AlCuNi in Cmcm; r²SCAN; minimum Cu–Cu interatomic distance: 2.47 Å; distance between the nearest nickel and aluminum atoms: 2.47 Å
La21Mn8C12Bi7 in Fm-3m; r²SCAN; volume-normalized absorption cross section of a small nanosphere in water (400–700 nm): 14 μm²/μm³; volume-normalized absorption cross section of a small nanosphere in water (700–1350 nm): 6.0 μm²/μm³